First-principles data

1. single oxygen vacancy flanked by 2 N that substitute for 2 O, near the interface of amorphous SiO<sub>2</sub> on amorphous InGaZnO<sub>4</sub>, 2.2 Å into the amorphous InGaZnO4 from interface 1: HSE06 (remark: one site in one model; the glass itself may hold the carrier; this method missed its lab check) (+1/0) charge transition level above the a-InGaZnO<sub>4</sub> VBM 1.63 eV
2. O interstitial near the amorphous HfO<sub>2</sub>/amorphous InGaZnO<sub>4</sub> interface, 0.0 Å into the amorphous HfO2 from interface 1, bonded to 2 O at charge +2, bonded to 1 Ga + 1 Hf + 1 Zn at charge -2: TASK (remark: one site in one model; one charge is only metastable; the glass itself may hold the carrier; includes a wider rearrangement of the stack; the defect moves or rebonds away from this site; not converged with the cell's size; its depth differs with its charge; the same calculation in HSE06 missed its lab check) (-1/-2) charge transition level above the a-InGaZnO<sub>4</sub> VBM -0.09 eV
3. N_O with added H near the a-Al<sub>2</sub>O<sub>3</sub>/a-InGaZnO<sub>4</sub> interface, 6.5 Å into the amorphous InGaZnO4 from interface 1: TASK (remark: one site in one model; a metastable level in HSE06; the passivant doesn't stay bonded at the defect; includes a wider rearrangement of the stack; the same calculation in HSE06 missed its lab check) (+3/+2) charge transition level above the a-InGaZnO<sub>4</sub> VBM 1.41 eV